Formula	Case	Method	Remark	Result
gaseous SbH2(SMe)⁺	doublet, cation of: dihydrido(methanethiolato)antimony	ωB97X-D3(BJ)	-	zero-point energy 1.418 eV; ω_min (harmonic) 68 cm⁻¹; largest harmonic wavenumber 3197 cm⁻¹
surface reaction Ni(PF3)4_ads → Ni(PF3)3_ads + PF3_ads at the Ni/Si-terminated (111) surface of NiSi	-	r²SCAN+rVV10//rev-vdW-DF2	the same calculation in rev-vdW-DF2 missed its lab check	energy barrier for the surface reaction from the adsorbed initial state 0.93 eV; transition-state energy relative to the gas-phase reactant 0.30 eV
surface reaction cyclo[CH(CH3)CH2CH2CH2CH2](ads) → cyclo[C(CH3)CH2CH2CH2CH2](ads) + H(ads) on Ru(0001)	-	rev-vdW-DF2	not checked against measurements	reaction energy for separately adsorbed reactants and products 0.01 eV
tetragonal (P42/nmc) HfO2 co-doped with 6.25 at.% Ba and 6.25 at.% Mo (cation basis)	zero pressure, one Hf28Ba2Mo2O64 SQS	r²SCAN+rVV10	the tetragonal cell is distorted, and is tetragonal only on average	effective coordination number of Ba 7.9; mean bond length at Ba sites 2.556 Å; effective coordination number of Hf 6.5; mean bond length at Hf sites 2.134 Å; effective coordination number of Mo 4.2; mean bond length at Mo sites 1.815 Å
amorphous In-Ga mixed oxide with a molar In-to-Ga ratio of 1:1	O atom (bonded to 2 In and 1 Ga; 2.61 Å from the defect) at an O vacancy holding one H (charge -1; as H on metal; the missing O was bonded to 1 In and 2 Ga; nearest metals In at 1.5 Å, Ga at 1.7 Å, Ga at 2.7 Å, Ga at 3.5 Å and In at 3.7 Å)	HSE06 on r²SCAN geometries	such values missed their lab check; a learned potential made the glass; metals trap two of the electrons, and in HSE06 such forms are almost never as stable as charge +1	NQCC C_Q for ¹⁷O 4.51 MHz
gaseous VCl3(OH)	-	PBE0-D3(BJ)	-	r_min(V–Cl), centre to ligand 2.132 Å; longest V–Cl distance from central atom to ligand 2.145 Å; V-O bond length (central atom to ligand) 1.732 Å; IAO charge on the central V 1.28 e; q(V) of the central atom from Bader analysis 1.97 e
bare W(110)	O atom (bonded to 3 W of the surface) of reacted MoOCl4 (split into Cl2Mo (on W), O (on W) and 2 × Cl (on W)), coverage 0.88 per nm²	PBEsol ΔSCF on r²SCAN+rVV10 geometries	its lab check passed, but had no case like this; other products may be lower	oxygen 1s electron binding energy below the Fermi level after calibration against a single experimental peak 530.80 eV
bilayer-stepped 4H-SiC(000-1), otherwise H-saturated	reaction H(g) + CH3* → CH2* + H2(g) (abstraction by a radical) at a surface Si atom at a step's edge, neighbouring Si capped by H, 2.62 nm² simulation cell	r²SCAN+rVV10	not checked against measurements	precursor-state adsorption energy before reaction (negative = bound) -0.08 eV; reaction energy from separated reactants to separated products -0.31 eV; ΔE_rxn from the separated reactants to the adsorbed products, prior to desorption -0.35 eV; energy of desorption of the gaseous product 0.04 eV